Computed values

Compound & Symmetry & Case & Theory & Remark & Result & measured \\
\hline
Pt2Ga3 & P-3m1, trigonal & (0001) facet, film thickness 15.8 Å & PBE & doubtful: it includes the strain energy of another functional's geometry & surface energy γ 0.98 J/m^2 & - \\
Sc9B3In2Sn & P-3m1, trigonal & - & r2SCAN & doubtful & density of states within about 0.4 eV of the Fermi energy 0.535 states/eV per atom & - \\
beta-CuCl & - & (11-20) facet, film thickness 7.4 Å & PBE+D3(BJ) & - & CBM depth below vacuum 3.90 eV & - \\
ordered In0.5Al0.5P0.5Sb0.5 & P3m1, trigonal & - & WC & - & density of states within about 0.2 eV of the Fermi energy 0.094 states/eV per atom & - \\
B4 MgS & - & neutral interstitial oxygen atom (O_i), (0001) biaxial strain ε = +1.6%, 36-atom cell, S-rich limit & LDA & doubtful: it includes the strain energy of another functional's geometry & formation enthalpy -0.88 eV & - \\
Ga2AlAs3 & P3m1, trigonal & - & HSE06 & - & calculated smallest direct gap 1.615 eV & - \\
quartz-type GeO2 & - & (0001) facet, film thickness 9.5 Å & PBE+D3 & - & ionization potential (IP) 8.09 eV & - \\
HfTiN & Pmn21 & (100) surface, 4.7 Å film & LDA & - & calculated energy gap 0.00 eV & - \\
C40 WSi2 & - & (0001) facet, film thickness 11.1 Å & PBE & - & surface energy γ 1.91 J/m^2 & - \\
Au & - & film with its surfaces parallel to the (001) planes, thickness of about 10 Å, with substitution of the outermost Au by Fe & PBE & - & density of states within about 0.2 eV of the Fermi energy 1.147 states/eV per atom; spin polarization P close to the Fermi level -72.68 %; highest spin magnetic moment among all atomic sites 3.010 μB & - \\
BaCdAsF & P4/nmm, tetragonal & (100) facet, film thickness 8.8 Å & LDA & - & ionization potential (IP) 3.71 eV & - \\
Tl3AsSe3 & R3m, rhombohedral & (11-20) facet, film thickness 9.8 Å & HSE06@PBE & - & calculated energy gap 1.60 eV & bulk Tl3AsSe3 (R3m): band gap = 1.3 eV \\
ZnSiN2 & P3m1 & (11-20) surface, 4.6 Å film & PBE0@PBE & - & calculated energy gap 3.24 eV & - \\
PtAu & P-6m2, hexagonal & (11-20) facet, film thickness 9.7 Å & PBEsol & doubtful & density of states within about 0.2 eV of the Fermi energy 0.669 states/eV per atom & - \\
Al6N3As2P & P31m, trigonal & - & PET-OMAD-S (machine-learned potential) & - & bulk elastic modulus 106 GPa & - \\
ordered Mg0.75Zn0.25O & Pmm2, orthorhombic & neutral missing oxygen atom (VO) (site 1 of 4), in-plane biaxial strain of +0.75%, (010) orientation (parent hexagonal {0001}), 32-atom simulation cell, elemental phases as reference & PBEsol & - & formation enthalpy 5.35 eV & - \\
AgCuAl & Imm2 & Cd substituting for Al, 20% Cd & TPSS & - & density of states within about 0.4 eV of the Fermi energy 0.227 states/eV per atom & - \\
Hf2CN & Pmmn, orthorhombic & - & SevenNet-0 (machine-learned potential) & - & volume 12.1 Å³ per atom & - \\
hexagonal Gd2O3 & P-3m1, trigonal & (0001) facet, film thickness 5.8 Å & r2SCAN & - & ionization potential (IP) 6.07 eV & - \\
Hf2Ag & I4/mmm, tetragonal & (001) facet, film thickness 5.9 Å & PBEsol & - & average nearest-neighbor distance 2.920 Å; film thickness measured between the outermost atomic centers 3.721 Å; closest atom–atom distance 2.920 Å & - \\
NiFe & C2, monoclinic & - & PBEsol & - & lattice constant a 4.301 Å; unit-cell edge length b 7.499 Å; cell parameter along the c axis 4.296 Å; density ρ 8.787 g/cc; average nearest-neighbor distance 2.453 Å; conventional unit-cell parameter β 110.4 deg & NiFe (tetrataenite, P4/mmm): density = 8.28 g/cm³ \\
Nb2WMo2 & R-3m & (0001) surface, 9.2 Å film & PET-OMat-S (machine-learned potential) & - & surface energy γ 3.14 J/m^2 & - \\
YSc2N3 & - & film with its surfaces parallel to the (110) planes, approximately 9 Å thick, {100} in cubic notation, with aluminum replacing the outermost yttrium & PBEsol & - & ionization potential (IP) 4.07 eV & - \\
TiGeSi & Fdd2, orthorhombic & (110) facet, film thickness 10.6 Å & optB86b-vdW & - & density of states within about 0.2 eV of the Fermi energy 0.506 states/eV per atom & - \\
In2GaAlSb3As & Cm & - & PET-OMAD-S (machine-learned potential) & - & formation energy -0.10 eV/atom & - \\
delta3-MoN & - & neutral missing molybdenum atom (VMo) (site 2 of 2), 32-atom supercell & PBEsol & - & average outward relaxation of the first-neighbor shell around the defect 0.000 Å; largest host-atom relaxation distance 0.124 Å & - \\
PbCrO4 & Cmmm & (010) surface, 13.4 Å film & PBEsol & - & vacuum work function 5.89 eV & - \\
antiperovskite Ti3InC & - & tantalum-on-titanium substitution (TaTi), 4.17% Ta doping & PBEsol & - & lattice constant a 4.204 Å; doped-site bond distance d_avg, averaged over the 2 nearest neighbours 2.149 Å; relative variation of the volume per atom 0.304 % & - \\
ordered Ta0.5Nb0.5Se0.25S0.75Te & - & nanosheet & PBE & - & vacuum work function 5.08 eV & - \\
CaMgAsBr & Pmm2, orthorhombic & neutral missing arsenic atom (VAs), 32-atom supercell & PBE & - & average outward relaxation of the first-neighbor shell around the defect -0.295 Å; largest host-atom relaxation distance 0.373 Å & - \\
InGa2Al3P3As3 & Cm, monoclinic & - & PET-OMAD-S+D3(BJ) (machine-learned potential) & - & Hill-averaged shear modulus GH 36.37 GPa; Young's modulus E in the Hill approximation 94.02 GPa; Γ-point frequency of the computational cell's topmost phonon branch 428.4 1/cm; mixing enthalpy with respect to R3m GaAlPAs and R3m InAlPAs -4.062 meV per atom; ν_VRH 0.292; hardness (Vickers, empirical estimate) 5.493 GPa & - \\
fluorite-type SrCl2 & Fm-3m, cubic & (110) facet, film thickness 22.0 Å & r2SCAN & - & average nearest-neighbor distance 2.982 Å; film thickness measured between the outermost atomic centers 19.92 Å; closest atom–atom distance 2.877 Å & - \\